First-principles data

[EOM-CCSD] Cs₆SBr₄ (space group R3̄c): EOM-CCSD average energy of the F-centre absorption band = 1.86 eV, photon energy hν of the lowest F-centre band component (EOM-CCSD) = 1.55 eV, F-center band splitting (EOM-CCSD) = 0.66 eV
[EOM-CCSD] Sr₂OSe (space group P4/nmm): EOM-CCSD average energy of the F-centre absorption band = 2.57 eV, photon energy hν of the lowest F-centre band component (EOM-CCSD) = 2.32 eV, F-center band splitting (EOM-CCSD) = 0.77 eV